Computed values

Formula  Symmetry  Case  Functional  Magnetic moment of O [μB]
cubic Ni (nickel)  Fm-3m, No. 225  O adatom on the (111) surface, unreconstructed, with the A step (close-packed, with a square microfacet), on the vicinal (557) surface with terraces 12.0 Å wide, one O per 7.3 Å of step, with O in the terrace's middle, in an hcp hollow, bonded to 3 Ni of the terrace  DFT (PBEsol)  0.1